First-principles data

Task: estimate the r2SCAN+rVV10 result for NdAlO3 perovskite in R-3c, rhombohedral.
Answer: ΔHf -3.66 eV atom⁻¹
Measurements on it find a formation enthalpy of -1794.1 kJ/mol (perovskite, 298 K).